First-principles data

r2SCAN run on Al8Zr3Sc (space group P3m1) finished: mean Bader basin volume V_Bader of Sc = 12.3 Å³, mean Bader basin volume V_Bader of Zr = 17.6 Å³, mean Bader basin volume V_Bader of Al = 18.3 Å³
r2SCAN+U run on CrZnY2O6 (space group P-1) finished: mean Bader basin volume V_Bader of Y = 12.6 Å³, mean Bader basin volume V_Bader of Zn = 8.2 Å³, mean Bader basin volume V_Bader of Cr = 6.6 Å³, mean Bader basin volume V_Bader of O = 12.0 Å³
r2SCAN+rVV10 run on C18H24Cl2N4O2 (space group P-1) finished: mean Bader basin volume V_Bader of C = 9.3 Å³, mean Bader basin volume V_Bader of H = 5.0 Å³, mean Bader basin volume V_Bader of O = 17.7 Å³, mean Bader basin volume V_Bader of N = 13.2 Å³, mean Bader basin volume V_Bader of Cl = 34.9 Å³
r2SCAN+rVV10 run on C16H12F2N2O2 (space group P-1) finished: mean Bader basin volume V_Bader of C = 9.0 Å³, mean Bader basin volume V_Bader of H = 6.0 Å³, mean Bader basin volume V_Bader of O = 16.3 Å³, mean Bader basin volume V_Bader of N = 18.2 Å³, mean Bader basin volume V_Bader of F = 15.9 Å³
r2SCAN run on Rh5AgZn6 (space group Immm) finished: mean Bader basin volume V_Bader of Rh = 16.5 Å³, mean Bader basin volume V_Bader of Ag = 15.7 Å³, mean Bader basin volume V_Bader of Zn = 10.8 Å³
r2SCAN+U run on CuPbRbF6 (space group Imma) finished: mean Bader basin volume V_Bader of Rb = 27.4 Å³, mean Bader basin volume V_Bader of Pb = 20.9 Å³, mean Bader basin volume V_Bader of Cu = 7.0 Å³, mean Bader basin volume V_Bader of F = 15.4 Å³
r2SCAN+U run on Cs3CoO4 (space group Pnma) finished: mean Bader basin volume V_Bader of Cs = 33.2 Å³, mean Bader basin volume V_Bader of Co = 8.7 Å³, mean Bader basin volume V_Bader of O = 17.4 Å³
r2SCAN+U run on W2Mn2Ca3O12 (space group P1) finished: mean Bader basin volume V_Bader of Ca = 11.2 Å³, mean Bader basin volume V_Bader of Mn = 7.8 Å³, mean Bader basin volume V_Bader of W = 8.6 Å³, mean Bader basin volume V_Bader of O = 13.2 Å³
r2SCAN run on YBi2O4Cl (space group P4/mmm) finished: mean Bader basin volume V_Bader of Y = 12.0 Å³, mean Bader basin volume V_Bader of Bi = 19.9 Å³, mean Bader basin volume V_Bader of O = 13.4 Å³, mean Bader basin volume V_Bader of Cl = 28.4 Å³
r2SCAN run on Y5Pt (space group C2/m) finished: mean Bader basin volume V_Bader of Y = 27.8 Å³, mean Bader basin volume V_Bader of Pt = 37.6 Å³
r2SCAN run on InAsF6 (space group R-3) finished: mean Bader basin volume V_Bader of In = 28.1 Å³, mean Bader basin volume V_Bader of As = 5.0 Å³, mean Bader basin volume V_Bader of F = 14.6 Å³
r2SCAN+U run on SrAg2CrF8 (space group P2/m) finished: mean Bader basin volume V_Bader of Ag = 17.5 Å³, mean Bader basin volume V_Bader of Sr = 16.9 Å³, mean Bader basin volume V_Bader of Cr = 7.5 Å³, mean Bader basin volume V_Bader of F = 13.6 Å³
r2SCAN run on Pd4CaSr2As3 (space group P-4m2) finished: mean Bader basin volume V_Bader of Sr = 18.7 Å³, mean Bader basin volume V_Bader of Ca = 13.2 Å³, mean Bader basin volume V_Bader of Pd = 22.4 Å³, mean Bader basin volume V_Bader of As = 23.5 Å³
r2SCAN run on Sc2Au4ZnSn (space group R-3m) finished: mean Bader basin volume V_Bader of Sc = 10.6 Å³, mean Bader basin volume V_Bader of Au = 23.3 Å³, mean Bader basin volume V_Bader of Zn = 12.6 Å³, mean Bader basin volume V_Bader of Sn = 20.6 Å³
r2SCAN+rVV10 run on Ba8As4Br3Cl (space group R-3m) finished: mean Bader basin volume V_Bader of Ba = 30.3 Å³, mean Bader basin volume V_Bader of As = 47.1 Å³, mean Bader basin volume V_Bader of Br = 43.6 Å³, mean Bader basin volume V_Bader of Cl = 39.2 Å³
r2SCAN run on NbTiCAs (space group P63mc) finished: mean Bader basin volume V_Bader of Ti = 9.0 Å³, mean Bader basin volume V_Bader of Nb = 12.5 Å³, mean Bader basin volume V_Bader of C = 12.9 Å³, mean Bader basin volume V_Bader of As = 20.6 Å³